Calculated properties

amorphous gallium-zinc oxide (1:2 Ga:Zn), O atom (of a hydroxyl; neighbours Zn at 1.94 Å (which has 4 O), Zn at 2.05 Å (4 O), Zn at 2.25 Å (3 O); H at 0.969 Å; 0.97 Å from the defect) at interstitial H (charge -1; as a hydroxyl; nearest metals Zn at 2.3 Å, Zn at 2.4 Å, Zn at 2.4 Å, Zn at 2.7 Å and Ga at 2.9 Å) by LAK on r²SCAN geometries (remark: such values missed their lab check; a learned potential made the glass; it may ionize in a larger cell; metals trap two of the electrons, and in HSE06 such forms are almost never as stable as charge +1; includes a lasting rearrangement of the glass) → ¹⁷O quadrupole coupling constant (C_Q) -6.21 MHz, quadrupolar asymmetry 0.63
monoclinic P21/c HfO2 doped with 6.25% Sn on the cation sites, clamped to the polar phase's (001) plane at 0% biaxial strain, in its own lowest orientation, one quasi-random Hf30Sn2O64 cell by DFT (LDA) (remark: not checked against measurements) → smallest pseudocubic lattice constant 4.977 Å, intermediate-length cell edge in the pseudocubic setting 5.186 Å, length of the longest pseudocubic cell edge 5.207 Å